Simulation summary

HISS predicts that the (100) surface of Mo5Ag (P2/m) (8.0 Å film) (remark: doubtful: it includes the strain energy of another functional's geometry) has a surface energy of 3.13 J/m².